Calculated properties

At the PBE0-D3(BJ)/SMD//B3LYP-D4 with no outer waters and a literature proton hydration energy level, the aqueous half-reaction [TiCl2(H2O)4]²⁺ + e⁻ ⇌ [TiCl2(H2O)4]⁺ (remark: the same calculation in ωB97M-V/SMD missed its lab check; the method's mean absolute error on like measurements is 0.38 V) shows an E⁰ vs. standard hydrogen electrode of 1.28 V. At the r2SCAN+rVV10 level, anatase TiO2 ((001) film at 0% biaxial strain, space group I41/amd, the ideal anatase cell's axes a ≤ b) (remark: this method missed its lab check; r2SCAN+rVV10 missed a lab check of how strain shifts anatase's soft mode) shows a soft-mode frequency along the a axis of 239 cm^-1, a frequency of the soft mode polarized along b of 239 cm^-1, a soft TO mode frequency for E ∥ c of 340 cm^-1, a ratio of the soft-mode dielectric strength to the ionic permittivity along a of 0.82, a relative weight of the soft mode in the phonon part of the permittivity (E ∥ b) of 0.82 and a c-axis soft-mode contribution normalized to the c-axis ionic dielectric constant of 1. At the HSE level, the N–F complex (N_O–F_O) in monoclinic HfO₂ in P2₁/c (ground-state structure at each charge state q) (remark: the pair may not be bound; the supercell may bias an open shell's anisotropy; its two charges lie on unlike sites or axes; not checked against measurements) shows a defect level E(+3/0) − Ev, hydrostatic strain with ΔV/V₀ = -1.5% of 1.486 eV, a defect level E(+3/0) − Ev, hydrostatic strain with ΔV/V₀ = +1.5% of 1.522 eV, a thermodynamic transition level ε(+3/0) relative to the valence band maximum under -2% biaxial strain in the (001) plane of 1.553 eV, a thermodynamic transition level ε(+3/0) relative to the valence band maximum under +2% biaxial strain in the (001) plane of 1.518 eV, a thermodynamic transition level ε(+3/0) relative to the valence band maximum, uniaxial stress along [100] giving -1% strain of 1.521 eV and a thermodynamic transition level ε(+3/0) relative to the valence band maximum, uniaxial stress along [100] giving +1% strain of 1.476 eV. According to r2SCAN with HSE06 band edges, a Ta interstitial defect in 4H-SiC in P6₃mc (remark: a lower state may be missing; spin-orbit coupling matters here, and is left out; less sure for a partly filled d or f shell; the host's gap may be too narrow) has an E(1+/2+) - E_VBM of 1.75 eV, an E_CBM - E(1+/2+) of 1.39 eV, an E(0/1+) - E_VBM of 2.48 eV, a donor ionization energy (0/1+) of 0.65 eV, an acceptor ionization energy (1-/0) of 2.82 eV and an E_CBM - E(1-/0) of 0.32 eV. At the r2SCAN+rVV10 level, ZrO₂:(La,Nb) in the polar Pca2₁ phase, on 6.25% and 6.25% of cation sites respectively (σ = 0, Zr₂₈La₂Nb₂O₆₄ SQS (one configuration), homogeneous P reversal through P4_2/nmc) (remark: not checked against measurements; probably an upper bound) shows a switching barrier Eb of 23.4 meV per formula unit. According to transition-state theory on optB88-vdW//r2SCAN+rVV10, the reaction N-H* + Ru(PhEt)(Et-chd) → N-Ru(PhEt)(Et-chd·H)* (Ru(PhEt)(Et-chd) = (1-ethyl-1,4-cyclohexadiene)(ethylbenzene)ruthenium) on AlN(0001) slab in which three of every four top aluminum atoms carry NH₂ and the fourth carries NH₃ (lateral cell area 1.00 nm², under 10 Pa of gas) (remark: r2SCAN+rVV10 missed its lab check on sticking probabilities; a lower path may exist; crowded by its periodic images; the polar slab has an unscreened field; with estimated vibrations) has a log k (base 10, k in s⁻¹) for the surface reaction from the adsorbed state at 250 °C of -15.7. According to r2SCAN+rVV10, the reaction Mo(CO)6 → Mo(CO)5* + CO* (dissociative adsorption) on bare Pt(111) (1.07 nm² cell) (remark: its electronic state is in doubt) has a ΔZPE‡ (transition state minus adsorbed state) of -0.01 eV, a ZPE correction to the apparent activation barrier, measured from the separated reactants of 0.00 eV, a ZPE shift of the initial-state adsorption energy (before reaction) of 0.01 eV and a ΔZPE of reaction (separated reactants → product) of -0.02 eV. According to r2SCAN+rVV10, the reaction Si-H* + SiHCl3 → Si-Cl* + SiH2Cl2 (ligand's swap with surface hydrogen) on H:Si(100)-2×1 with both atoms of every dimer singly terminated (calculated in a cell of 1.18 square nanometers) has a Δμ⊥ per cell (TS minus unreacted surface, positive toward vacuum) of -0.28 e Å, a Hirshfeld charge on the reacting H atom in the transition state of -0.09 e, a Hirshfeld charge on the reacting Cl atom in the transition state of -0.09 e and a Δμ⊥ per cell after the step vs. the surface before it (positive outward, any gas product removed) of -0.13 e Å.